At the ωB97M-V/SMD//B3LYP-D4 level, the 3rd TS of Si-Ge scission in SiGe wet etching (etchant NH3, water solvent, cluster model Si(GeH3)(OH)2-GeH3) (3 further explicit waters, etchant at 1 mol/L, associative path; at this point: H transfer) shows a q_IAO(central Si) of 1.49 e and a leaving Ge atom charge (IAO) of -0.15 e.
At the ωB97M-V/SMD//B3LYP-D4 level, the third transition state in the aqueous cleavage of the Si-Si bond of SiH2(OH)-SiH(SiH3)2 (a cluster model of silicon) by HF (3 further explicit waters, etchant at 1 mol/L, associative path; at this point: 3 H transfers) shows a q_IAO(central Si) of 1.43 e and a leaving Si atom charge (IAO) of -0.27 e.
At the ωB97M-V/SMD//B3LYP-D4 level, the second intermediate in the aqueous cleavage of the Si-As bond of Si(OH)3-AsH2 (a cluster model of arsenic-doped silicon) by OH⁻ (3 further explicit waters, etchant at 1 mol/L, associative path; at this point: with the bond broken and a new group on the center) shows a q_IAO(central Si) of 1.93 e and a leaving As atom charge (IAO) of -0.65 e.
At the ωB97M-V/SMD//B3LYP-D4 level, the fourth transition state in the aqueous cleavage of the Si-Si bond of SiH(OSiH3)2-SiH3 (a cluster model of silicon's native oxide) by F⁻ (3 further explicit waters, etchant at 1 mol/L, associative path; at this point: H transfer) shows a q_IAO(central Si) of 1.66 e and a leaving Si atom charge (IAO) of -0.13 e.
According to ωB97M-V/SMD//B3LYP-D4, the third transition state in the aqueous cleavage of the Si-Si bond of Si(SiH3)(OH)2-SiH3 (a cluster model of silicon) by OH⁻ with N(CH3)4⁺ (3 further explicit waters, etchant at 1 mol/L, its parts already together, associative path; at this point: H transfer) has a q_IAO(central Si) of 1.50 e and a leaving Si atom charge (IAO) of -0.06 e.
At the ωB97M-V/SMD//B3LYP-D4 level, the intermediate in the aqueous cleavage of the Si-Si bond of SiH(OH)-SiH2 in the ring SiH(OH)(SiH2)4 (a cluster model of amorphous silicon) by OH⁻ (3 further explicit waters, etchant at 1 mol/L, direct path with no adduct; at this point: with the bond broken and a new group on the center) shows a q_IAO(central Si) of 1.22 e and a leaving Si atom charge (IAO) of -0.35 e.
At the ωB97M-V/SMD//B3LYP-D4 level, the third transition state in the aqueous cleavage of the Si-Si bond of Si(SiH3)2(OH)-SiH3 (a cluster model of silicon) by H2F3⁻ (3 further explicit waters, etchant at 1 mol/L, associative path; at this point: Si-F forms and 5 H transfers) shows a q_IAO(central Si) of 1.10 e and a leaving Si atom charge (IAO) of -0.09 e.
According to ωB97M-V/SMD//B3LYP-D4, the third transition state in the aqueous cleavage of the Si-Si bond of Si(OH)3-SiH2OH (a cluster model of silicon) by F⁻ (3 further explicit waters, etchant at 1 mol/L, associative path; at this point: H transfer) has a q_IAO(central Si) of 1.96 e and a leaving Si atom charge (IAO) of 0.39 e.